## CrF3 (space group Imma, No. 74), transition: Néel
HSE06 fit to orders results
T_N^MF (HSE06, energy mapping): 91 K
θCW (HSE06, fit to magnetic configurations): -91 K
spin-wave bandwidth (HSE06, total-energy mapping): 16 meV
magnon speed from a fit to HSE06 energies of magnetic configurations: 6.0 km s⁻¹
measured: CrF3 (R-3c): Curie-Weiss temperature = -124 K

## Ti2RuO6 (space group P21/c), transition: Néel
HSE06 fit to orders results
T_N^MF (HSE06, energy mapping): 443 K
θCW (HSE06, fit to magnetic configurations): -532 K
spin-wave bandwidth (HSE06, total-energy mapping): 117 meV
magnon speed from a fit to HSE06 energies of magnetic configurations: 44.0 km s⁻¹

## Fe3O4 (space group Cc, No. 9), transition: Néel
HSE06 fit to orders results
T_N^MF (HSE06, energy mapping): 795 K
θCW (HSE06, fit to magnetic configurations): -619 K

## thiospinel CoRh2S4 (space group Fd-3m), transition: Néel
HSE06 fit to orders results
T_N^MF (HSE06, energy mapping): 165 K
θCW (HSE06, fit to magnetic configurations): -165 K
spin-wave bandwidth (HSE06, total-energy mapping): 29 meV
magnon speed from a fit to HSE06 energies of magnetic configurations: 13.7 km s⁻¹
measured: Curie-Weiss temperature = -400 K (spinel, Curie-Weiss range 450-800 K)